Calculated properties

TiMoN2(001) surface (space group Pmmn), Mo-terminated, with 2 N beneath; DFT-r2SCAN; work function φ: 3.68 eV
Y4RhIr2(01-12) surface (space group R-3m), terminated by 2 Y, with 2 Ir beneath; DFT-r2SCAN; work function φ: 2.61 eV
rock-salt ZrN (space group Fm-3m), (100) surface, ending in ZrN over ZrN; DFT-r2SCAN; work function φ: 2.10 eV; vs experiment: ZrN (Fm-3m): work function 3.9 eV
AuTaTe5(021) surface (space group Cmcm), Te-terminated, with Au and Te beneath; r2SCAN+rVV10; work function φ: 4.49 eV